Simulation summary

NaAgGeS<sub>3</sub> (P2<sub>1</sub>)
functional: AM05
remark: doubtful: it includes the strain energy of another functional's geometry
energy of mixing from Ag2GeS3 and Na2GeS3 in the Cmc21 structure: 2.327 meV/atom